With r²SCAN, we obtain for SnLi2Ge (space group P4/mmm, #123) an E_f of -0.28 eV per atom.

With r²SCAN, we obtain for Cu2CsI3 (space group Cmcm, #63) a magnetic moment per atom of 0.00 μB per atom.

Calculations on Zn(NH2)Cl (space group I212121) with r2SCAN+rVV10 yield a volumetric mass density of 3.00 g/cc, an energy above the lowest-energy combination of other phases of -33 meV per atom and an E_coh of 3.27 eV per atom.

With r²SCAN, we obtain for TaMgN2 (space group I41/amd, #141) an optical transmission window width above the lowest-energy plasmon of 0.16 eV, a hyperbolic bandwidth of 1.26 eV, a C* of 42, a L* of 74, an a* of 16 and a CIE b* of 39.

Calculations on mercury gallium telluride (HgGa2Te4) (space group P-42c, #112) with r²SCAN yield a magnetic moment per atom of 0.00 μB per atom.

In the lab, Ca3N2 (α, anti-bixbyite, Ia-3) shows a band gap of 1.55 eV. Calculations on Ca3N2 (space group Pbcn) with GW (G0W0@r2SCAN) yield a computed E_g of 2.40 eV.

With r²SCAN, we obtain for Ti2CaLi2N4 (space group I41/acd, #142) (gap: own, wavelength: 589, thickness: 500) a computed E_P at the smallest direct gap of 0.09 eV.

Calculations on ZrSc2O5 (space group Cmcm, #63) with r²SCAN yield a magnetic moment per atom of 0.00 μB per atom.

In experiments on SbOCl (P21/c), the density is 4.36 g/cm³ (single crystal, X-ray density from cell, X-ray diffraction). Calculations on SbOCl (space group P21/m) with r2SCAN+D4 yield a volumetric mass density of 4.18 g/cc and an energy above the lowest-energy combination of other phases of 30 meV per atom.

Calculations on ZrCu2Rb2S4 (space group C2/m, #12) with HSE yield an E_f of -1.23 eV per atom.

Calculations on VK2F7 (space group Cmme, #67) with a fit to the RPA's screening (on r2SCAN's bands) yield an inverse screening length of 1.38 Å⁻¹.

Calculations on MoK3O3F3 (space group R3, #146) with r²SCAN yield a cell volume per atom of 17.0 Å³ per atom.

Calculations on Be3Pt2Ir3 (space group P4/mmm, #123) with r²SCAN yield an E_f of -0.51 eV per atom.

Calculations on NbB12 (space group Fm-3m, #225) with r²SCAN yield a magnetic moment per atom of 0.00 μB per atom.

With optB86b-vdW, we obtain for CHPO (space group P3m1, #156) an E_f of -0.64 eV per atom.

With r²SCAN, we obtain for the (001) face of Al2Pd5Pr (space group I4/mmm, #139) a surface formation energy of 1.41 J/m^2.

With r2SCAN, from the Fermi surface, we obtain for HfZr3Fe8 (space group R3m) a mean plasma frequency of 3.29 eV.

Experimentally, SrCdSiS4 (orthorhombic) has a density of 3.559 g/cm³ (single crystal, calculated from X-ray cell). With r2SCAN+rVV10, we obtain for SrCdSiS4 (space group Ama2) a volumetric mass density of 3.57 g/cc, an energy above the lowest-energy combination of other phases of -17 meV per atom and an E_coh of 4.25 eV per atom.

Calculations on Sc2B (space group R-3m, #166) with GGA-PBEsol yield a cell volume per atom of 18.3 Å³ per atom.

With GGA-PBEsol, we obtain for Mo8Ba4N17 (space group P312, #149) (wavelength: 555, thickness: 200) a CIE b* of -5, a C* of 9, a solar absorptance α_s (flat surface) of 65 %, a visible light transmittance of a film 200 nm thick of 3 %, a hyperbolic bandwidth of 0.00 eV and a reflectance contrast between polarisations at 555 nm of 3 points.

With r2SCAN, of the electrons alone, at long wavelengths, we obtain for TiReO5(CN) (space group Cm) a double refraction of 0.195 and a refractive index of 2.187.

With r²SCAN, we obtain for Al2Pt5Sc (space group I4/mmm, #139) a magnetic moment per atom of 0.00 μB per atom.

Calculations on BiNaTeS (space group R3m, #160) with r²SCAN yield an E_f of -0.75 eV per atom.

Calculations on bismuth sulfide (Bi2S3) (space group R-3m, #166) with r2SCAN+D4 yield a min ω_opt(Γ) of 40 cm⁻¹, a highest zone-centre phonon wavenumber with the longitudinal-optical (LO) correction of 268 cm⁻¹ and a mean polar phonon frequency of 104 cm⁻¹.